With r2SCAN, we obtain for Ca2Fe2TaN5 (space group No. 14) a site magnetic moment (max.) of 2.61 μ_B and a saturation magnetic polarisation Js of 0.00 T.

With r2SCAN, we obtain for CaCu4O3 (space group No. 51) (remark: the magnetic order is undecided) a site magnetic moment (max.) of 0.19 μ_B, a saturation magnetic polarisation Js of 0.00 T, an unsigned degree of spin polarisation at EF of 0.00 % and a FM stabilisation energy against the most favourable competing order of -2 meV per magnetic atom.

Calculations on TaCo4Ge4 (space group No. 4) with r2SCAN yield a site magnetic moment (max.) of 1.57 μ_B, a saturation magnetic polarisation Js of 0.00 T, an unsigned degree of spin polarisation at EF of 0.00 % and a FM stabilisation energy against the most favourable competing order of -25 meV per magnetic atom.

With r2SCAN, we obtain for NaBiReTcO6 (space group R3) a site magnetic moment (max.) of 1.48 μ_B and a saturation magnetic polarisation Js of 0.00 T.

Calculations on Sc2ZrNi3Si3 (space group No. 187) with r2SCAN (remark: the magnetic order is undecided) yield a site magnetic moment (max.) of 0.15 μ_B, a saturation magnetic polarisation Js of 0.03 T, an unsigned degree of spin polarisation at EF of 12 % and a FM stabilisation energy against the most favourable competing order of 0.0 meV per magnetic atom.

Calculations on FeRu (space group No. 187) with r2SCAN yield a site magnetic moment (max.) of 2.90 μ_B, a saturation magnetic polarisation Js of 0.00 T, an unsigned degree of spin polarisation at EF of 0.00 % and a FM stabilisation energy against the most favourable competing order of -267 meV per magnetic atom.

Calculations on Mn2FeRe2F15 (space group No. 9) with r2SCAN+U yield a site magnetic moment (max.) of 4.10 μ_B and a saturation magnetic polarisation Js of 0.00 T.

With r2SCAN, we obtain for MnGeSi2N5 (space group No. 8) (remark: the magnetic order is undecided) a site magnetic moment (max.) of 2.97 μ_B and a saturation magnetic polarisation Js of 0.00 T.

Calculations on FeSiP3O11 (space group No. 167) with r2SCAN+U yield a site magnetic moment (max.) of 4.11 μ_B, a saturation magnetic polarisation Js of 0.00 T and a FM stabilisation energy against the most favourable competing order of -2 meV per magnetic atom.

Calculations on NiPdF4 (space group No. 14) with r2SCAN+U yield a site magnetic moment (max.) of 1.73 μ_B, a saturation magnetic polarisation Js of 0.00 T and a FM stabilisation energy against the most favourable competing order of -45 meV per magnetic atom.

Calculations on Ge2VO6 (space group No. 15) with r2SCAN+U yield a site magnetic moment (max.) of 0.80 μ_B, a saturation magnetic polarisation Js of 0.10 T and a FM stabilisation energy against the most favourable competing order of 1 meV per magnetic atom.

Calculations on NiGeRuO5 (space group Cc) with r2SCAN+U yield a site magnetic moment (max.) of 1.62 μ_B, a saturation magnetic polarisation Js of 0.00 T and a FM stabilisation energy against the most favourable competing order of -44 meV per magnetic atom.

Calculations on BaFeTe3 (space group Cmce) with r2SCAN yield a site magnetic moment (max.) of 3.32 μ_B, a saturation magnetic polarisation Js of 0.00 T, an unsigned degree of spin polarisation at EF of 0.00 % and a FM stabilisation energy against the most favourable competing order of -163 meV per magnetic atom.

Calculations on CuMg4O5 (space group No. 12) with r2SCAN+U yield a site magnetic moment (max.) of 0.67 μ_B, a saturation magnetic polarisation Js of 0.00 T and a FM stabilisation energy against the most favourable competing order of -34.3 meV per magnetic atom.

Calculations on HfRuTaO7 (space group No. 33) with r2SCAN+rVV10 yield a site magnetic moment (max.) of 1.11 μ_B, a saturation magnetic polarisation Js of 0.00 T and a FM stabilisation energy against the most favourable competing order of -234 meV per magnetic atom.

Calculations on ZnMn2SiS5 (space group No. 21) with r2SCAN+rVV10 yield a site magnetic moment (max.) of 4.14 μ_B, a saturation magnetic polarisation Js of 0.00 T and a FM stabilisation energy against the most favourable competing order of -121 meV per magnetic atom.

With r2SCAN, we obtain for BaRuF5 (space group No. 14) (remark: the magnetic order is undecided) a site magnetic moment (max.) of 0.62 μ_B and a saturation magnetic polarisation Js of 0.00 T.

With r2SCAN, we obtain for MnNb12O11 (space group No. 139) (remark: the magnetic order is undecided) a site magnetic moment (max.) of 1.10 μ_B, a saturation magnetic polarisation Js of 0.04 T, an unsigned degree of spin polarisation at EF of 0.00 % and a FM stabilisation energy against the most favourable competing order of -1 meV per magnetic atom.

With r2SCAN+U, we obtain for FeInHf2O6 (space group No. 29) a site magnetic moment (max.) of 3.28 μ_B, a saturation magnetic polarisation Js of 0.00 T and a FM stabilisation energy against the most favourable competing order of -72 meV per magnetic atom.

Calculations on LaCo2F7 (space group No. 62) with r2SCAN+U yield a site magnetic moment (max.) of 2.63 μ_B, a saturation magnetic polarisation Js of 0.00 T and a FM stabilisation energy against the most favourable competing order of -9 meV per magnetic atom.

With r2SCAN, we obtain for Ba4Mo2ReO12 (space group No. 166) a site magnetic moment (max.) of 1.14 μ_B, a saturation magnetic polarisation Js of 0.00 T and a FM stabilisation energy against the most favourable competing order of -128 meV per magnetic atom.

Calculations on CaY6Co7C7 (space group P42/mmc) with r2SCAN yield a site magnetic moment (max.) of 1.51 μ_B, a saturation magnetic polarisation Js of 0.00 T, an unsigned degree of spin polarisation at EF of 0.00 % and a FM stabilisation energy against the most favourable competing order of -57 meV per magnetic atom.

With r2SCAN, we obtain for Na3La9Gd4Ru4I20 (space group No. 1) a site magnetic moment (max.) of 7.06 μ_B, a saturation magnetic polarisation Js of 0.00 T and a FM stabilisation energy against the most favourable competing order of -10 meV per magnetic atom.

Calculations on LaFeGa4Ge2 (space group No. 123) with r2SCAN yield a site magnetic moment (max.) of 1.95 μ_B, a saturation magnetic polarisation Js of 0.00 T, an unsigned degree of spin polarisation at EF of 0.00 % and a FM stabilisation energy against the most favourable competing order of -100 meV per magnetic atom.